First-principles data

r2SCAN+U gives triclinic Er2Cu(SO4)2(TeO3)2 [#2] a nearest neighbours (S–O) of 1.46 Å, a nearest neighbours (Te–O) of 1.88 Å, a nearest neighbours (Cu–O) of 1.94 Å and a nearest neighbours (Er–O) of 2.24 Å.